Calculated properties

[r2SCAN] ordered Sn0.0625Ge0.75Si0.1875 in P3m1, no. 156, +3% biaxial strain in the (0001) plane, other dimensions held: energy relative to the unstrained cell = 22.36 meV/atom, mean in-plane stress, positive in tension = 4.873 GPa